Calculations on a neutral Ta vacancy (next to 1 S and 5 Se) in Hf3Ta2S2Se8 in Cm (30-atom cell, from the pure elements) with PET-MAD-S 1.6 (machine-learned potential) (remark: doubtful: it includes the strain energy of another functional's geometry) yield a formation energy of 3.59 eV.
Calculations on a neutral vacancy on the molybdenum sublattice (V_Mo) in ordered NbW0.5Mo0.5 in P4/mmm (32 atoms per supercell, pure elements as reference) with PBEsol yield a formation energy of 3.18 eV.
With LDA, we obtain for a PdPtSb2(10-10) slab in P-3m1 (t_film = 3.6 Å) (remark: doubtful: it includes the strain energy of another functional's geometry) a surface energy of 0.88 J/m².
Calculations on a neutral N vacancy (next to 1 Hf, 2 Ti and 3 Zr) in HfZr2TiN4 in C2/m (32-atom cell, from the pure elements) with PBEsol yield a formation energy of 3.13 eV.
With HISS, we obtain for a slab model of the (111) surface of YbPb3 (~8 Å thick, outermost Pb replaced by In) a computed band gap of 0.00 eV.
Calculations on FeBiO4 in Cmmm with r2SCAN+rVV10 yield a density of states within about 0.4 eV of the Fermi level of 0.128 states/eV per atom, a spin polarisation near the Fermi level of 66.50 % and a largest spin moment on one atom of 4.045 μB.
Calculations on substitutional germanium on the aluminum site (Ge_Al) in ScCu4Al in F-43m (on 1 of 4 sublattice sites) with r2SCAN+SOC yield a density of states within about 0.4 eV of the Fermi level of 0.269 states/eV per atom.
With SevenNet-0 (machine-learned potential), we obtain for the (110) surface of MgYHgTl in F-43m (15.3 Å film) a surface energy of 0.50 J/m².